Computed values

Compound	Case	Theory	Remark	Result
amorphous InGaZnO$_4$ quenched at 270 K/ps	In atom (bonded to 6 O at 2.07 to 2.42 Å), no defects, quench #3	r2SCAN meta-GGA	such values missed their lab check, which had only other elements; a learned potential made the glass	¹¹⁵In NMR quadrupolar coupling parameter C_Q 227 MHz; EFG tensor asymmetry 0.73
amorphous indium zinc oxide with an atomic In:Zn ratio of 1:2	In atom (bonded to 5 O; 3.11 Å from the defect) at an O vacancy (charge 0; the missing O was bonded to 3 In and 1 Zn; nearest metals In at 1.2 Å, Zn at 2.1 Å, In at 2.3 Å, In at 3.1 Å and In at 3.2 Å)	r2SCAN meta-GGA	such values missed their lab check, which had only other elements; a learned potential made the glass; the structure isn't a minimum in HSE06	¹¹⁵In NMR quadrupolar coupling parameter C_Q 186 MHz; EFG tensor asymmetry 0.56
amorphous In-Ga-Zn oxide (In:Ga:Zn = 2:1:1)	In atom (bonded to 6 O; 3.85 Å from the defect) at interstitial H (charge -1; as H on metal; nearest metals In at 1.8 Å, Zn at 2.0 Å, In at 2.8 Å, In at 2.9 Å and Ga at 2.9 Å)	LAK on r2SCAN geometries	such values missed their lab check, which had only other elements; a learned potential made the glass; usually not the lowest form at this charge	¹¹⁵In NMR quadrupolar coupling parameter C_Q 204 MHz
amorphous InGaZnO_x (In/Ga/Zn molar ratio 10/1/1)	In atom (bonded to 6 O at 2.13 to 2.22 Å), no defects, quench #3	r2SCAN meta-GGA	such values missed their lab check, which had only other elements; a learned potential made the glass	¹¹⁵In NMR quadrupolar coupling parameter C_Q 142 MHz; EFG tensor asymmetry 0.41